LiVCl$_{2}$F$_{4}$ (I4/mmm) / r²SCAN+rVV10 shifted to the HSE06 gap / calculated absorption onset relative to the band gap: 0.00 eV / direct absorption edge (α = 10 μm⁻¹): 2.34 eV / 589 nm absorption coefficient due to k-conserving transitions: 0.00 per μm / ideal solar cell efficiency for a 0.5 μm thick absorber with direct absorption only: 16.7 %
GaTe (C2/m) / r²SCAN+rVV10 shifted to the HSE06 gap / calculated absorption onset relative to the band gap: 0.52 eV / direct absorption edge (α = 10 μm⁻¹): 2.74 eV / 589 nm absorption coefficient due to k-conserving transitions: 5.4 per μm / ideal solar cell efficiency for a 0.5 μm thick absorber with direct absorption only: 17.6 %